DFT results

We ran HSE06 on the (010) face of GeSiN2O (space group Cm) (slab thickness = 4.5 Å) and found that its electron affinity is 5.24 eV.
When the (001) face of SiGe (space group Pnma) (6.8 Å thick hydrogen-passivated film) is calculated with rev-vdW-DF2, the electron affinity is 3.73 eV.
We ran vdW-DF on the (001) face of monoclinic zinc tungstate (slab thickness = 10.0 Å) and found that its electron affinity is 4.48 eV.
When the (11-20) face of ZnBeO2 (space group P3m1) (slab thickness = 4.5 Å) is calculated with optB86b-vdW, the electron affinity is 3.80 eV.
When the (110) surface of zinc-blende AlP (space group F-43m) (11.6 Å film) is calculated with r²SCAN, the electron affinity is 4.45 eV.
We ran r²SCAN on a two-dimensional crystal of HfSSe (remark: doubtful) and found that its electron affinity is 4.88 eV.
We ran r²SCAN on the (001) surface of cotunnite-type SrH2 (space group Pnma) (7.2 Å film) and found that its electron affinity is 1.11 eV.
We ran r²SCAN on the (11-20) face of Al2PAs (space group R3m) (slab thickness = 15.8 Å) and found that its electron affinity is 4.38 eV.
We ran BLYP on the (100) face of lithium gallium sulfide (space group Pna2_1) (slab thickness = 16.4 Å) and found that its electron affinity is 3.37 eV.
When a (100) film of InGaAlAs3 (about 8 Å thick ({100} on the underlying tetragonal axes)) is calculated with HSE06@PBE, the electron affinity is 3.75 eV.
We ran PBE on the (010) face of ZnCdMg2O4 (space group Cm) (slab thickness = 6.7 Å) and found that its electron affinity is 3.97 eV.
When the (11-20) face of Al2GaPAs2 (space group P3m1) (slab thickness = 4.0 Å) is calculated with r²SCAN, the electron affinity is 3.66 eV.
We ran LDA on a two-dimensional crystal of B4PN3 and found that its electron affinity is 2.76 eV.
When the (110) surface of CsCl-type CsH (space group Pm-3m) (5.4 Å film) is calculated with PBE, the electron affinity is 0.73 eV.
When the (11-20) surface of Ga2AsSb (space group P3m1) (10.6 Å film) is calculated with SCAN, the electron affinity is 4.03 eV.
When the (001) face of alpha-cristobalite silicon dioxide (slab thickness = 5.3 Å) is calculated with HSE06@PBE, the electron affinity is 3.74 eV. As measured, SiO2 (amorphous) has an electron affinity of 0.9 eV (300 K, approximate).